- restructured form of amorphous Al₂O₃ with F, recoil ejection of AlF2 from the surface, 22.45 eV outward normal kick, whole AlF₂ moiety with shared ligands, anchored by 4 Al-O and 2 F-Al bonds, Al 2.99 Å below the highest atom, 1.11 nm² cell, 0 K, 1 trajectory: r2SCAN molecular dynamics (remark: a learned potential made the glass) Ek of AlF₂ normal to the surface (t = 6.69 fs) 20.40 eV, Ek of AlF₂ normal to the surface (t = 13.68 fs) 16.97 eV, Ek of AlF₂ normal to the surface (t = 20.86 fs) 14.13 eV, Ek of AlF₂ normal to the surface (t = 29.38 fs) 11.85 eV, Ek of AlF₂ normal to the surface (t = 37.49 fs) 10.33 eV, Ek of AlF₂ normal to the surface (t = 47.6 fs) 8.68 eV